According to ωB97M-V//ωB97X-D3(BJ), the WCl5⁻/WCl5(thf) DEA channel (gas phase, intact THF as the neutral fragment) (thf: tetrahydrofuran) (remark: not checked against measurements) has a thermochemical threshold at 0 K of -2.48 eV.